With ωB97X-D3(BJ), we obtain for the gas-phase reaction WF6 + Si(NH2)4 → W(NHSi(NH2)3)F5 + HF (second reactant: a molecular model of an amino group; surface modeled: silicon nitride) a length of the first reactant's tungsten–fluorine bond undergoing reaction of 1.84 Å, a Mayer bond index for the W-F bond that reacts in the first reactant of 1.09, a q$_{Hirshfeld}$(W) in the first reactant of 0.99 e, a r(H-N) for the reacting bond of reactant 2 of 1.01 Å and a second-reactant Mayer bond order for the H–N bond that undergoes reaction of 0.95. With DFT-LDA, we obtain for perovskite BaTiO3 with 2 Y for Ti and 1 O vacancy in 8 formula units (lowest arrangement found, stress-free, space group P1, pseudocubic axes a ≤ b ≤ c) (remark: not checked against measurements; includes local shifts around the defects) an avg. Ti polar shift ∥ a of 0.111 Å, an average polar displacement of Ti along b of 0.111 Å, an average polar shift of Ti in the c direction of 0.055 Å and a polarization estimated from nominal ionic charges of 17.3 μC cm⁻². With transition-state theory on optB88-vdW//r2SCAN+rVV10, we obtain for the reaction [C4H10O3P]* + Mo(CO)6 → [C4H10O3P]Mo(CO)5* + CO at a full inhibitor layer of butylphosphonic acid (bound by BuPO3H2 → PC4H10O3* + ½ H2; 5.9 per nm²) on bare Mo(110) (1.54 nm² cell, gas at 10 Pa) (remark: not checked against measurements; from a constrained structure, not a true saddle; its electronic state is in doubt; with estimated vibrations) an Arrhenius activation energy E$_a$ with the adsorbed state as initial state, T = 250 °C of 5.95 eV and a decadic logarithm of the rate coefficient in s⁻¹ for reaction out of the adsorbed state at 250 °C of -48.4. With ωB97M-V/SMD//B3LYP-D4 with no outer waters, we obtain for Pd(C$_2$H$_3$N$_3$)(H$_2$O)$_3$²⁺ (aq) (square planar, singlet, ligand bound by 1 ring N, protonated at ring N; ligand, in any protonation state: 1,2,4-triazole) a Pd charge in Knizia's intrinsic atomic orbital scheme of 1.04 e, an intrinsic atomic orbital charge on the 1,2,4-triazole ligand of 0.38 e, an IAO group charge averaged over the water ligands of 0.19 e and a most positive IAO partial charge among the hydrogen atoms of 0.454 e. Calculations on the reaction Ru(tmm)(CO)3 → C7H5O3Ru* + H* (by C-H scission; Ru(tmm)(CO)3 = tricarbonyl(trimethylenemethane)ruthenium) at a full inhibitor layer of pentanenitrile (bound by BuCN → C5H8N* + ½ H2; 2.5 per nm²), less one molecule per cell, on bare Ru(0001) (1.57 nm² cell, gas at 10 Pa) with transition-state theory on rev-vdW-DF2//r2SCAN+rVV10 (remark: not checked against measurements; with estimated vibrations) yield an Arrhenius activation energy E$_a$ with the adsorbed state as initial state, T = 250 °C of 0.45 eV, a decadic logarithm of the rate coefficient in s⁻¹ for reaction out of the adsorbed state at 250 °C of 8.8, a lg(k$_{rev}$/s⁻¹), T = 250 °C of 8.8 and a base-10 logarithm of the reactive sticking coefficient, 250 °C of 0.0. With HSE06 hybrid DFT, we obtain for m-phase Hf$_{0.5}$Zr$_{0.5}$O$_2$ (P21/c), V dopant at 12.5% of cation sites, compensating cation vacancies at 3.12% of cation sites (fully relaxed, single Zr$_{14}$Hf$_{13}$V$_4$O$_{64}$ SQS) (remark: not checked against measurements) a theoretical energy band gap (counting any defect levels) of 3.78 eV. Calculations on a near-interface H_i at the Al$_{0.25}$Ga$_{0.75}$N(0001)/Al$_2$O$_3$ interface (4.6 Å into the Al0.25Ga0.75N from interface 1, the Ga face, (0001), of Al0.25Ga0.75N against Al2O3, bonded to 1 N at charge +1, bonded to 1 Al + 2 Ga at charge -1) with r2SCAN meta-GGA (remark: one site in one model; one charge is only metastable; the H stays a proton, with its electrons on the stack's own atoms; the same calculation in HSE06 missed its lab check) yield a +1/0 trap level above the Al$_{0.25}$Ga$_{0.75}$N valence band edge of 3.11 eV. With PBEsol ΔSCF on r2SCAN+rVV10 geometries, we obtain for bare amorphous InGaZnO4 (remark: its lab check passed, but had no case like this; one small patch, and a learned potential made the glass) an oxygen 1s ionisation energy (interior line, approx. 5 Å below the surface, relative to vacuum, calibrated against a single measured line) of 536.09 eV. With r2SCAN+rVV10, we obtain for a shorted Hf$_{0.5}$Zr$_{0.5}$O$_2$ FeCAP (Pca21 phase, (001) orientation) with VN(110) on both sides (8 cation planes thick, ordered alloy, rock-salt VN strained to fit the film, single domain, polarization counted from cubic fluorite) (remark: not checked against measurements) a mean out-of-plane polar cation–anion off-centring in the bulk material of 0.29 Å. Calculations on the decomposition of surface-bound CH$_3$CCH to surface-bound CH$_2$CCH and hydrogen adatom on W(110) with harmonic transition-state theory on RPBE//rev-vdW-DF2 yield a log10(k$_1$/s⁻¹), forward step, T = 200 °C of 5.8, a log10(k$_1$/s⁻¹), forward step, T = 300 °C of 7.1, a log10(k$_1$/s⁻¹), forward step, T = 400 °C of 7.9, a log10 k$_b$ (s⁻¹ per site, unit coverages) at 300 °C of 7.8 and a log10 of the reactive sticking probability at 300 °C of 0.0. With ωB97X-D3(BJ), we obtain for the ligand redistribution WCl$_5$(g) + AlI$_3$(g) → WCl$_4$I(g) + AlClI$_2$(g) a new W–I bond length in the first product of 2.55 Å, a Mayer bond order of the new W-I bond in the first product of 1.29 and a net atomic charge of W in the first product by Hirshfeld partitioning of 0.45 e. Calculations on the aqueous cleavage of the Si-Si bond of Si(OH)3-SiH3 (a cluster model of silicon) by HO2⁻ (keeping its O-O bond) (3 further explicit waters, etchant at 1 mol/L, associative path) with ωB97M-V/SMD//B3LYP-D4 (remark: this method missed its lab check) yield a Gibbs free energy barrier at 25 °C (largest rise from the reactants or any preceding minimum) of 41.8 kJ mol⁻¹, a log10 of the pseudo-first-order Eyring rate constant per bond in s⁻¹ at 25 °C and 1 mol/L etchant of 5.5 and an Eyring log(k$_2$/M⁻¹ s⁻¹) per bond at 25 °C and infinite dilution of 8.4. Calculations on the etch step (*Si)SiHCl2 + H2O(g) → *SiH + SiHCl2(OH)(g) (H2O breaking the last Si-Si back bond) on Si(111) surface with each topmost Si atom bonded to one H atom (A$_{cell}$ = 1.15 nm²) with r2SCAN+rVV10 (remark: its k-points omit Γ, so the gap may be too wide) yield a slab HOMO energy vs. vacuum before the reaction step of -5.32 eV, an E$_{LUMO}$ − E$_{vac}$ of the slab before reaction of -3.88 eV and a position of the slab's highest occupied electronic level after the step and loss of any gaseous product (vacuum level set to zero) of -5.05 eV. With ωB97M-V//ωB97X-D3(BJ), we obtain for the gas-phase dissociation SeCl(SMe) → Se(SMe) + Cl (remark: not checked against measurements) an energy required to break the bond at T = 0 K of 2.38 eV. With r2SCAN meta-GGA, we obtain for tetragonal (P42/nmc) HfO2 (clamped to the polar phase's (011) plane at -3% biaxial strain, in its own lowest orientation) (remark: the same calculation in r2SCAN+rVV10 missed its lab check; the tetragonal cell is distorted, and is tetragonal only on average) a mean static k value at fixed strain of 18.0, a zero-frequency out-of-plane permittivity, strain-clamped, with the fourfold axis roughly 45° from the film normal of 13.8, a smallest principal component of the clamped static dielectric tensor of 13.0, an intermediate principal static dielectric constant (strain-clamped) of 19.4 and a highest principal static relative permittivity at constant strain of 21.7. Calculations on CHOH_ads → COH_ads + H_ads on silicon-terminated tetragonal WSi$_2$(112) with harmonic transition-state theory on RPBE//rev-vdW-DF2 (remark: the surface itself rearranges) yield a log10(k$_1$/s⁻¹), forward step, T = 200 °C of 2.1, a log10(k$_1$/s⁻¹), forward step, T = 300 °C of 4.1 and a log10(k$_1$/s⁻¹), forward step, T = 400 °C of 5.5.